[HSE06 on r²SCAN+rVV10 geometries] freestanding (010)-oriented HfO2 thin film 6 cation layers thick, cut from the ferroelectric orthorhombic Pca2_1 phase, polar axis along c, 1 NH3 adsorbed on each surface per 26 Å² cell (remark: this method missed its lab check; sensitive to the arrangement of H; the k-mesh can miss a band edge): ionization energy (IE) from the bulk VBM to the mean vacuum level of the two faces = 6.51 eV
[hybrid DFT (HSE06)] near-interface V_O, SiO2 on the polar faces of GaN, depth 2.7 Å in a-SiO2 from interface 2 with the N face (000-1) of GaN, site with 2 Si neighbours (remark: one site in one model): M_tot (spin) for charge state +1 = 1 μB, closest Si–Si distance across the vacancy at charge +1 = 3.58 Å, largest atomic Hirshfeld spin population, on Si, charge state +1 = 0.64 μB
[PBE0-D3(BJ)//ωB97X-D3(BJ)] the reactant complex of the gas-phase ligand exchange Ni(CH2CHCH2)Cp + Al(CH3)2Cl → NiCpCl + Al(CH2CHCH2)(CH3)2, singlet (remark: not checked against measurements; spin-contaminated): enthalpy minus the summed enthalpies of the isolated reactants, all at 298 K = -33.4 kJ/mol
[DFT (r2SCAN)] NiSi in Pnma, orthorhombic, sulfur interstitial (S_i), most stable site, S takes a site of Ni and pushes that atom out, S next to 2 Ni and 4 Si, host Ni displaced off the lattice sites, S taken from S2 gas (remark: not checked against measurements): energy of solution ΔE_sol (ZPE not included) = 2.96 eV, dissolution energy including zero-point vibrational energy = 2.99 eV
[ωB97X-D3(BJ)] transition state for the gas-phase protolysis reaction SiHCl3 + CH3OH → SiCl3OCH3 + H2, S = 0 pathway: imaginary frequency ν‡ (absolute value) = 1343 cm^-1, Si···H separation in the additional bonding contact between the reactants = 1.86 Å, Mayer bond order of the additional Si–H bond between the two reactants = 0.19, Σq_Hirshfeld (atoms of reactant 1) = -0.17 e
[PBE0-D3(BJ)//ωB97X-D3(BJ)] Os(OH)2⁻ formation through loss of neutral OH in DEA to gaseous Os(OH)3 (remark: not checked against measurements): reaction threshold energy from thermochemistry at 0 K = 2.05 eV
[LAK on r²SCAN geometries] a-InGaO (In:Ga = 1:1), In atom (bonded to 5 O; 2.62 Å from the defect) at interstitial H (charge -1; as a hydroxyl; nearest metals In at 2.6 Å, In at 2.7 Å, Ga at 2.8 Å, In at 2.8 Å and In at 3.0 Å) (remark: such values missed their lab check, which had only other elements; a learned potential made the glass; the structure isn't a minimum in HSE06; metals trap two of the electrons, and in HSE06 such forms are almost never as stable as charge +1; includes a lasting rearrangement of the glass; the sign means little, as η is near 1): C_Q (e²qQ/h) of ¹¹⁵In = 293 MHz
[DFT (r2SCAN)] Σ13 (320)[001] symmetric tilt grain boundary in diamond-cubic Ge (remark: not checked against measurements): work of separation (W_sep) = 1.81 J/m²
[r²SCAN+rVV10] ScF3(100) at its fivefold site, top Sc atom (originally bonded to 5 F) carrying 1 NH3, 1.62 nm² cell: Bader net atomic charge (NAC) of Sc = 2.26 e, sum of the Bader charges of the ligands = 0.10 e, outward displacement of the Sc atom = 0.04 Å, shortest Sc-surface bond distance, d_min = 2.00 Å, number of bonds still linking the Sc atom to the surface = 5
[r²SCAN-D4//ωB97X-D3(BJ)] gaseous Ir(allyl)2, name: bis(allyl)iridium (remark: not checked against measurements): vertical ionisation energy (VIE) = 7.29 eV, IP_ad = 6.74 eV, vertical EA = 1.00 eV, adiabatic electron affinity E_ea = 1.27 eV, vertical detachment energy of the anion = 1.40 eV
[scalar-relativistic ωB97M-V] an isolated pair of neutral N and Ge atoms, lowest electronic state found, relative to the separate atoms (remark: not checked against measurements): two-body interaction energy at 0.4 Å separation = 889.0 eV, two-body interaction energy at 0.45 Å separation = 627.1 eV, two-body interaction energy at 0.5 Å separation = 452.5 eV, two-body interaction energy at 0.6 Å separation = 251.0 eV, two-body interaction energy at 0.7 Å separation = 148.6 eV, two-body interaction energy at 0.8 Å separation = 90.60 eV
[PBE0-D3(BJ)//ωB97X-D3(BJ)] gas-phase dissociative electron attachment e⁻ + 2-C5F8 → C2F5⁻ + CF3CC, parent molecule: octafluoro-2-pentyne (remark: not checked against measurements): reaction threshold energy from thermochemistry at 0 K = 3.53 eV
[ωB97M(2)//PBE0-D3(BJ)] gas-phase reaction [Pb(OMe)2]2 → 2 Pb(OMe)2 (remark: not checked against measurements): dissociation enthalpy at 298 K = 174.1 kJ/mol
[LC-ωPBE-D3(BJ)/SMD//B3LYP-D4 with no outer waters and a literature proton hydration energy] aqueous half-reaction [Fe(C2H7NO)(H2O)5]³⁺ + e⁻ ⇌ [Fe(C2H7NO)(H2O)4]²⁺ + H2O, ligand, in any protonation state: ethanolamine (remark: the same calculation in ωB97M-V/SMD missed its lab check; the method's mean absolute error on like measurements is 0.44 V): E°_red (vs. SHE) = 1.51 V
[PBEsol on rescaled r²SCAN geometries] Ru in P6_3/mmc, hexagonal, suspended (10-10)-oriented film, 0.7 nm in thickness,, 6 atomic planes, Ru termination top and bottom with bulk-truncated d_12 = 0.78 Å, ordered H adsorption on the top side, coverage 8.7 atoms/nm², 300 K, I ∥ [1-210] (remark: not checked against measurements; functionals differ widely on its moments): ballistic Landauer conductance per width = 14.1 G₀/nm, conductance per unit cross-section in the ballistic limit = 1.57 ×10¹⁵ S/m², ballistic conductance per unit area normalised by its bulk value = 1.07, σ/σ_bulk in the constant relaxation time approximation with τ = τ_bulk = 0.713, ballistic conductance ratio G/G_clean (same crystallographic direction) = 0.833
[a collision-limit estimate on CCSD(T)//PBE0-D3(BJ)] gas-phase reaction ReF3 → ReF2 + F (remark: not checked against measurements): log10 of the upper limit to the high-pressure-limit rate constant (s⁻¹) at 200 °C = -30.2, log10 of the upper limit to the high-pressure-limit rate constant (s⁻¹) at 300 °C = -22.0, log10 of the upper limit to the high-pressure-limit rate constant (s⁻¹) at 400 °C = -16.3